First-principles data

When orthorhombic trizirconium tetranitride is calculated with HSE06, with r2SCAN's spin-orbit correction, the computed energy gap of the photodiode's absorbing layer is 1.98 eV.
When CaMg3O4 (Pm-3m, No. 221) is calculated with r2SCAN meta-GGA, the rigidity modulus is 111 GPa and the Young's modulus (Y) is 267 GPa.